First-principles data

Compound & Symmetry & Method & Remark & Theoretical minimum direct band gap [eV] \\
\hline
trigonal Cu$_{3}$O & No. 162 & HISS & doubtful & 1.328 \\